First-principles data

r²SCAN+U gives Ca4Ti4O11 (space group P1) a mean phonon frequency of 335 cm-1, a Debye temperature of the mean phonon frequency of 642 K, a widest phonon gap of 10 cm-1, a zero point energy of 62.3 meV/atom and an isochoric specific heat at 298 K of 0.711 J/(g K).

r²SCAN + SOC predicts that holes in HfSi2O6 (space group #15) has a Seebeck coefficient at 600 K (doping 1e+18 per cm³) of 791 μV/K, a Seebeck coefficient at 600 K (doping 1e+19 per cm³) of 593 μV/K, a Seebeck coefficient at 600 K (doping 1e+20 per cm³) of 395 μV/K and a Seebeck coefficient at 600 K (doping 1e+21 per cm³) of 202 μV/K.

HSE06 + SOC predicts that CuInS2 (copper indium sulfide) (space group #33) has a undoped carriers of each sign (900 K) of 2.1e+16 per cm³.

HSE06 predicts that AgCuF3 (space group #15) has an electronic permittivity of 2.79, a refractive index of 1.67, a birefringence of 0.058, a reflectance below the gap of 0.063 and an electronic polarisability of 5.56 Å³ per formula unit.

r²SCAN+rVV10 gives AgVP2Se6 (space group P1) a mean on site force constant (Ag) of 22 N/m, a mean on site force constant (V) of 150 N/m, a mean on site force constant (P) of 288 N/m and a mean on site force constant (Se) of 123 N/m.

r²SCAN+rVV10 predicts that MgSnSb2 (space group I-42d) (at 300 K) has a lattice thermal conductivity within one 100 nm grain (a) of 2.9 W/(m K), a lattice thermal conductivity within one 100 nm grain (b) of 2.9 W/(m K) and a lattice thermal conductivity within one 100 nm grain (c) of 2.8 W/(m K).

r2SCAN gives L10 TiGa (space group #123) a mean phonon frequency (Ti) of 226 cm-1 and a mean phonon frequency (Ga) of 165 cm-1.

r2SCAN predicts that tetragonal magnesium fluoride has a rms displacement at 298 K (Mg, c) of 0.069 Å, a rms displacement at 298 K (Mg, perpendicular to c) of 0.079 Å, a rms displacement at 298 K (F, c) of 0.082 Å and a rms displacement at 298 K (F, perpendicular to c) of 0.095 Å.